monoclinic NaOH was studied in DFT-PBEsol, where its enthalpy of formation equals -1.36 eV/atom. As measured, NaOH (Cmcm) has a formation enthalpy of -425.61 kJ/mol (298.15 K).